compound & case & functional & remark & result \\
\hline
Ru(0001) surface with a full monolayer of hydrogen adsorbed at fcc sites & reaction Hf(MeCp)2Me(OMe) → C14H19HfO* + H* (by C-H scission; Hf(MeCp)2Me(OMe) = methoxo(methyl)bis(methylcyclopentadienyl)hafnium), 1.01 nm² supercell, gas pressure 10 Pa & transition-state theory on r2SCAN+rVV10 & this method missed its lab check on sticking probabilities; another reaction may be faster; assumes that the H is carried off; crowded by its periodic images & log10(net TOF / s⁻¹) at 150 °C, without competing reactions -9.8; log10(net TOF / s⁻¹) at 250 °C, without competing reactions -8.3; log10(net TOF / s⁻¹) at 350 °C, without competing reactions -7.3; log10(net TOF / s⁻¹) at 450 °C, without competing reactions -6.5 \\
a-SiO2 (4.1 OH/nm²) & reaction O-H* + Ru(acac)2(CO)2 → O-Ru(acac)(CO)2* + Hacac (Ru(acac)2(CO)2 = bis(acetylacetonato)dicarbonylruthenium) at a full inhibitor layer of bis(dimethylamino)dimethylsilane (bound by SiMe2(NMe2)2 + H* → SiC4H12N* + C2H7N; 2.1 per nm²), 1.45 nm² supercell, gas pressure 10 Pa & transition-state theory on r2SCAN+rVV10 & not checked against measurements; from a constrained structure, not a true saddle; one patch of a glass that a learned potential made; the slab has a lower form; the top may be a constrained point on the way into the layer; with estimated vibrations & log10(net TOF / s⁻¹) at 150 °C, without competing reactions -18.6; log10(net TOF / s⁻¹) at 250 °C, without competing reactions -15.8; log10(net TOF / s⁻¹) at 350 °C, without competing reactions -13.9 \\
bare Mo(110) surface & reaction MoF6 → MoF4* + F* + F* at a full inhibitor layer of aniline (bound by aniline → C6H6N* + ½ H2; 2.6 per nm²), less one molecule per cell,, 1.54 nm² supercell, gas pressure 10 Pa & transition-state theory on r2SCAN+rVV10 & not checked against measurements; from a constrained structure, not a true saddle; with estimated vibrations & log10(net TOF / s⁻¹) at 250 °C, without competing reactions 4.2; log10(net TOF / s⁻¹) at 400 °C, without competing reactions 4.1; log10(net TOF / s⁻¹) at 550 °C, without competing reactions 4.1 \\
a-HfO2 (6.7 OH/nm²) & reaction O-H* + GaMe3 → O-GaMe2* + CH4 (GaMe3 = trimethylgallium) at a full inhibitor layer of aniline (bound by aniline + OH* → C6H6N* + H2O; 4.2 per nm²), less one molecule per cell,, 1.19 nm² supercell, gas pressure 10 Pa & transition-state theory on r2SCAN+rVV10 & not checked against measurements; one patch of a glass that a learned potential made; with estimated vibrations & log10(net TOF / s⁻¹) at 150 °C, without competing reactions -0.3; log10(net TOF / s⁻¹) at 250 °C, without competing reactions -0.9; log10(net TOF / s⁻¹) at 350 °C, without competing reactions -1.3 \\